Computed values

Within DFT (LDA), TiMoSi4 (110) in F222, no. 22 (8.0 Å thick film) is found to have a mean NN distance of 2.464 Å, a vertical distance between the film's topmost and bottommost nuclei of 7.224 Å and a minimum nearest-neighbour distance of 2.415 Å.